Computed values

DFT (PBEsol) run on HfMoO4 [Cmmm], (100) surface, 13.4 Å film finished: specific surface energy = 1.11 J/m^2
r2SCAN meta-GGA run on Hf₄Co₇Ge₆ [Im3̄m, #229], vanadium-on-Co substitution (6-fold site), 1 in every 14 substituted finished: average DOS within approximately ±0.4 eV of the Fermi level = 0.473 states/eV per atom
AM05 run on Pt₂Al₃ [P3̄m1, #164], W_Pt, 1 in every 18 substituted (remark: doubtful: it includes the strain energy of another functional's geometry) finished: substitution energy E_sub = 4.53 eV
AM05 run on La2NiGaSi2 [Imm2], (100) surface, 4.1 Å film finished: average DOS within approximately ±0.2 eV of the Fermi level = 0.775 states/eV per atom
DFT (PBEsol) run on ordered Sr₃Sn₀.₅Ge₀.₅O [Imm2, #44] finished: ΔEf = -1.51 eV/atom
DFT-LDA run on CeRuAsO [P4/nmm] finished: magnetic moment = 0.15 μB per atom
DFT-LDA run on Hf2Ni2Zn3 [C2/m], (100) surface, 8.2 Å film finished: work function = 4.09 eV
OFR2 run on Ta₂Rh₃ [Fdd2, #43] (remark: doubtful: it includes the strain energy of another functional's geometry) finished: ΔEf = -0.47 eV/atom
HSE06 hybrid DFT run on VAu [P2₁/m, #11], (010) surface, 6.9 Å slab (remark: doubtful: it includes the strain energy of another functional's geometry) finished: specific surface energy = 1.31 J/m^2
r²SCAN+rVV10 run on InNbO₃ [R3̄, #148] finished: theoretical lowest direct band-gap energy E_dir = 1.176 eV
DFT (PBEsol) run on AuCu₂GaS₄ [I4̄2m, #121], Sᵢ[0], 32-atom cell, chemical potentials of the pure elements finished: formation energy = 1.23 eV
MACE-MPA-0 (machine-learned potential) run on SrNiCuZn [R3m], Co substituting for Ni, 1 in 8 finished: substitution energy E_sub = 0.69 eV
DFT (PBEsol) run on LaCN₂F [Cmcm, #63], (100) surface, 7.7 Å slab finished: ionisation energy = 5.16 eV
SOGGA11 run on ScAgZn₂ [Fm3̄m, #225], Hf_Sc, 1 in every 8 substituted finished: substitution energy E_sub = 0.75 eV
MACE-MPA-0 (machine-learned potential) run on YCo₂BGe [I4mm, #107] finished: single-crystal elastic constant C44 = 82.26 GPa, ν (Hill average) = 0.249, speed of sound (longitudinal, polycrystalline) = 5.501 km/s, vt (polycrystal) = 3.181 km/s, Debye temperature from elastic constants = 439.1 K
DFT (PBEsol) run on SrCaZnP2 [Cmc21], Ba substituting for Sr, 1 in 6 finished: theoretical largest spacing between adjacent energy levels near the Fermi level = 0.688 eV, theoretical energy separation between the highest filled and lowest empty states = 0.688 eV
MACE-MPA-0 (machine-learned potential) run on BaSrCu2O4 [P-1] finished: bulk modulus = 84 GPa
HSE03+SOC run on hcp Sn [P63/mmc], (10-10) surface, 11.7 Å film finished: work function = 4.21 eV [measured: Sn (phase not stated): work function 4.42 eV (polycrystal, less well substantiated, contact potential difference)]
r2SCAN meta-GGA run on AgIn₄AlSe₈ [P4̄2m, #111], V_Se[0] (next to 1 Al and 2 In), 28-atom supercell finished: average outward relaxation of the first-neighbor shell around the defect = 0.185 Å, maximum displacement of a host atom from its unrelaxed position = 1.647 Å
r²SCAN+rVV10 run on Hf₅TiC₆ [P4/mmm, #123] finished: average DOS within approximately ±0.4 eV of the Fermi level = 0.129 states/eV per atom
MACE-MPA-0 (machine-learned potential) run on Ta2NiSi2 [C2/m] finished: bulk modulus = 237 GPa
DFT (PBEsol) run on Zr₃VS₈ [R3̄m, #166] finished: average DOS within approximately ±0.4 eV of the Fermi level = 0.343 states/eV per atom, spin polarisation of the electronic states near the Fermi level = 76.33 %, maximum local spin moment = 0.993 μB
BEEF-vdW run on ordered Sn₀.₅Ge₀.₅Se [P2₁/c, #14], Ge_Se[0] (next to 2 Ge and 1 Sn), 32-atom cell, chemical potentials of the pure elements (remark: doubtful: it includes the strain energy of another functional's geometry) finished: formation energy = 2.12 eV
DFT (PBEsol) run on LaPd₄Sn₆, (001) thin film, ca. 10 Å thick, in the ordered crystal's own setting, outermost Sn sites occupied by In finished: average DOS within approximately ±0.2 eV of the Fermi level = 0.591 states/eV per atom
r2SCAN meta-GGA run on Cu₂Al [P3̄m1, #164] finished: ΔEf = -0.22 eV/atom [measured: Cu2Al (phase not stated): formation enthalpy -16.5 kcal/mol (298 K)]
GW (G0W0@HSE06) run on MgZnGeO₄ [Imma, #74] finished: theoretical VBM–CBM gap = 4.97 eV
DFT-LDA run on Ga₇As₅Sb₂ [Cm, #8], S_Sb (site 1 of 2), 1 in every 6 substituted (remark: doubtful: it includes the strain energy of another functional's geometry) finished: substitution energy E_sub = -0.68 eV
HSE06 hybrid DFT run on Ba3LaO4 [I4/mmm], (100) surface, 8.0 Å film finished: average DOS within approximately ±0.2 eV of the Fermi level = 0.355 states/eV per atom
DFT (PBEsol) run on Au₂GeBi₂ [P1̄, #2], (010) surface, 18.0 Å slab finished: average DOS within approximately ±0.2 eV of the Fermi level = 0.423 states/eV per atom
RPA@r²SCAN run on ScAlSe₂Te [Imm2, #44] (remark: doubtful: it includes the strain energy of another functional's geometry) finished: enthalpy of mixing ΔH_mix from the Immm end members Sc₂Se₂Te and Al₂Se₂Te = 28.18 meV per atom
r2SCAN meta-GGA run on Sc₃Se [Cmcm, #63] finished: theoretical VBM–CBM gap = 0.00 eV
DFT (PBEsol) run on Rb₂PdSSe [Imm2, #44], V_Pd[0], 35-atom cell, chemical potentials of the pure elements (remark: doubtful) finished: formation energy = 2.53 eV